Computed values

When SnZrO3 [P4mm] is calculated with PBEsol (remark: doubtful: it includes the strain energy of another functional's geometry), the ΔH_f is -2.51 eV/atom.